DFT results

Calculations on KLa2MnO5 (Immm) (parallel spins) with LDA yield a net magnetization of 0.28 μB/atom.

With PBEsol, we obtain for USiS (P4/nmm) ((001) in-plane biaxial strain of +1.6%) a net magnetization of 0.58 μB/atom.

Calculations on Sr2DyBiO6 (Fm-3m) (under 4 GPa pressure) with PBEsol yield a net magnetization of 0.50 μB/atom.

Calculations on Mn2Fe3Ni5 (P4/mmm) with PBEsol+SOC yield a net magnetization of 1.29 μB/atom.

Calculations on C4H12Br2CuN20 (P4nc) with PBEsol+D3(BJ) yield a net magnetization of 0.03 μB/atom.

With r²SCAN, we obtain for LaCoZn3 (Pm-3m) a net magnetization of 0.21 μB/atom.

With LAK, we obtain for Sr2FeCrSe6 (Fm-3m) a net magnetization of 0.75 μB/atom.

With r²SCAN, we obtain for Ti2CrCoPt2Al2 (P-4m2) (remark: doubtful) a net magnetization of 0.12 μB/atom.

Calculations on PbMoF6 (P312) (+1.5% uniaxial strain along [0001]) with HSE06 yield a net magnetization of 0.25 μB/atom.

With GAM, we obtain for Cs2MnF2Br4 (I4/mmm) a net magnetization of 0.33 μB/atom.

Calculations on ReCl6 (P-31m) ((0001) in-plane biaxial strain of +1%) with rev-vdW-DF2 yield a net magnetization of 0.14 μB/atom.

With HSE06, we obtain for beta-Co2P2O7 (120° spiral magnetic order) a net magnetization of 0.00 μB/atom.

With r²SCAN, we obtain for MgCdCo2O4 (Cmmm) a net magnetization of 0.75 μB/atom.

Calculations on Ca2MnO3 (Immm) with DD-r²SCANH yield a net magnetization of 0.00 μB/atom.

Calculations on Co3AgAl4 (Im-3m) with WC yield a net magnetization of 0.14 μB/atom.

Calculations on Ac2CrAlO6 (P4/mmm) with mTASK (remark: not the ground state) yield a net magnetization of 0.30 μB/atom.

With PBEsol+SOC, we obtain for UNi4Sn (F-43m) (remark: doubtful) a net magnetization of 0.00 μB/atom.

Calculations on InMn2Rh3 (P4/mmm) (uniaxial ε_[001] = +1.6%, ε_⊥ = 0) with PBEsol yield a net magnetization of 1.38 μB/atom.

With PBEsol, we obtain for Cr7Se8 (C2/m) a net magnetization of 1.45 μB/atom.

With PBEsol, we obtain for BaCo2Ge (P63/mmc) a net magnetization of 0.57 μB/atom.

With SCAN, we obtain for NiCO3 (R-3c) (+1% uniaxial strain along [1-100]) (remark: not the ground state) a net magnetization of 0.40 μB/atom.

Calculations on Fe8Al (I4/mmm) with PBEsol yield a net magnetization of 1.79 μB/atom.

Calculations on ZrRuCoGe (P-43m) with r²SCAN yield a net magnetization of 0.25 μB/atom.

With PBEsol, we obtain for CdFeC2O6 (R-3) (spins antiparallel between neighbouring (0001) planes) a net magnetization of 0.00 μB/atom.